DFT results

[r2SCAN] tetragonal terbium phosphate: mean Bader charge (Tb) = 2.31 e, mean Bader charge (P) = 3.88 e, mean Bader charge (O) = -1.55 e
[r2SCAN] tetragonal Ti₂CrCo (P4/mmm): nearest neighbours (Ti–Co) = 2.61 Å, nearest neighbours (Ti–Cr) = 2.61 Å
[r²SCAN+rVV10] triclinic C₃H₉Li₂NO₇S (P1̄): calculated band gap = 5.8 eV
[r2SCAN] Na2CuSiS4 (I-4): nearest neighbours (Si–S) = 2.13 Å, nearest neighbours (Cu–S) = 2.28 Å, nearest neighbours (Na–S) = 2.73 Å
[r²SCAN+rVV10 shifted to the HSE06 gap] K4CaU3S12 (Im-3m): direct absorption at 589 nm = 34 per μm, efficiency of an ideal solar cell 0.5 μm thick by direct absorption = 32.0 %
[r²SCAN+rVV10] orthorhombic Y₃Sn₅Bi₂ (Cmmm): mean Bader basin volume (Y) = 17.5 Å³, mean Bader basin volume (Sn) = 30.7 Å³, mean Bader basin volume (Bi) = 31.5 Å³
[r²SCAN shifted to the HSE06 gap] tetragonal Li₂BaZrF₈ (I4̄): refractive index at 589 nm (across c) = 1.51, refractive index at 589 nm (along c) = 1.52
[r2SCAN] orthorhombic W₃Ru₃Pt₂ (Pmmm), recoil-free γ-ray resonance absorption by ruthenium-99: mean isomer shift against Ru metal = -0.11 mm/s
[r²SCAN+SOC] tetragonal Fr₂PbCl₄ (I4/mmm): valence spin splitting = 0.00 meV, valence spin splitting coefficient α = 0.00 eV Å, conduction spin splitting = 0.00 meV, conduction spin splitting coefficient α = 0.00 eV Å
[r²SCAN+U] Mn2Sb2O7 (P3121): hole mass (in the ab plane) = 6.1 m_e, hole mass (along c) = 3.1 m_e
[r2SCAN] tetragonal Ti₃Au₂Ga (P4/mmm): plasma frequency = 4.74 eV, rms Fermi velocity = 5.05 ×10⁵ m/s, resistivity times mean free path = 11.9 ×10⁻¹⁶ Ω m², lowest plasma frequency = 3.08 eV, highest plasma frequency = 5.38 eV, resistivity times mean free path along best axis = 9.31 ×10⁻¹⁶ Ω m²
[r2SCAN] orthorhombic Y₃Zn₃In₂ (Cmcm): volume = 23 Å³/atom
[r²SCAN+rVV10] triclinic C₁₁H₈Br₃O₇Re (P1̄): volume = 12 Å³/atom
[r2SCAN] monoclinic Ag₂HgIBr₃ (Cm): r2SCAN gap without the coupling = 1.08 eV
[r²SCAN+rVV10] Ba2SnBiP (P21/m): elastic constant (C46) = 5.5 GPa
[r²SCAN+U+rVV10 shifted to the HSE06 gap] CsCd2VCl8 (P-1): onset of direct absorption at 1 per μm = 3.01 eV, calculated onset above band gap = 0.11 eV, onset of direct absorption at 10 per μm = 5.24 eV, direct absorption at 589 nm = 0.00 per μm, efficiency of an ideal solar cell 0.5 μm thick by direct absorption = 2.8 %